Computed values

θ-CuAl2 with Zn substituted on Cu sites at the (101)[010] symmetric tilt grain boundary (0.92 nm² per solute atom) was studied in r²SCAN (remark: not checked against measurements; a lower structure of the clean boundary exists), where its segregation energy from a substitutional site in bulk CuAl2 (negative if bound) (most stable site) equals -0.02 eV.